Formula, Method, Remark, Rate per path of hopping in the second easiest direction (25 °C) [s⁻¹], Rate per path of hopping in the second easiest direction (100 °C) [s⁻¹], Rate per path of hopping in the second easiest direction (250 °C) [s⁻¹], Rate per path of hopping in the second easiest direction (400 °C) [s⁻¹]
single Ir atom adsorbed on the pristine β-Mo2N(001) surface, transition-state theory on r2SCAN+rVV10 with rev-vdW-DF2's prefactor, "this method missed its lab check on barriers; a lower route may have been missed; a lower site may have been missed; the adatom is metastable, as it's lower once it enters or rearranges the surface; the slab's magnetism may be an artefact", 2.9e-12, 1.5e-07, 0.037, 35
Zn/W(100) (single adatom), transition-state theory on RPBE with r2SCAN+rVV10's prefactor, the same calculation in r2SCAN+rVV10 missed its lab check on barriers, 340, 41000, 9.5e+06, 1.9e+08
a single Mg adatom on Al(110), transition-state theory on PBEsol with r2SCAN+rVV10's prefactor, the same calculation in r2SCAN+rVV10 missed its lab check on barriers, 4.1, 1100, 650000, 2.2e+07
single Fe adatom on clean AlN(10-10), transition-state theory on PBEsol with r2SCAN+rVV10's prefactor, the same calculation in r2SCAN+rVV10 missed its lab check on barriers, 8.8e-13, 8.6e-08, 0.043, 61
single Al adatom on a bare TiO2 anatase (101) slab, transition-state theory on PBEsol with r2SCAN+rVV10's prefactor, "the same calculation in r2SCAN+rVV10 missed its lab check on barriers; the adatom is metastable, as it's lower once it enters or rearranges the surface; it lies within the top layers, so is no ordinary adatom", 8.4e-27, 8.5e-19, 1.2e-09, 0.00014
isolated Na adatom on clean m-ZrO2(-111), transition-state theory on HSE06//r2SCAN+rVV10 with r2SCAN+rVV10's prefactor, the same calculation in r2SCAN+rVV10 missed its lab check on barriers, 74000, 3.5e+06, 2.9e+08, 3.4e+09
single Pt adatom on clean RuO2(110), transition-state theory on RPBE with rev-vdW-DF2's prefactor, the same calculation in r2SCAN+rVV10 missed its lab check on barriers; the slab's magnetism may be an artefact, 9.5e-05, 0.19, 1100, 130000
Zr/Rh(110) (single adatom), transition-state theory on PBEsol, "the same calculation in r2SCAN+rVV10 missed its lab check on barriers; the adatom is metastable, as it's lower once it enters or rearranges the surface", 4e-15, 8.5e-10, 0.0010, 2.4